Simulation summary

PaRe2 (I41/amd) / PBEsol, fully quasi-harmonic / mean linear thermal expansion at 300 K in the full quasi-harmonic approximation by PBEsol: 4.8 10⁻⁶/K
cubic La3AlCl3 (#221) / PBEsol / resistivity at 300 K: 25.2 μΩ cm
rhombohedral RbGeH3 (#160) / r²SCAN / volume: 18.3 Å³/atom
ICl (Cmcm) / HSE06 / computed band gap: 2.36 eV